| compound | case | functional | remark | ionic polarisation using formal charges [μC/cm²] |
|---|---|---|---|---|
| Zr-substituted perovskite CaTiO3 (4 Zr on Ti sites per 8 formula units) | one quasi-random cell, stress-free, space group P1, pseudocubic axes a ≤ b ≤ c | r2SCAN+rVV10 | not checked against measurements; the cell is polar, so this may be a frozen ferroelectric's response; includes local shifts around the defects | 8.3 |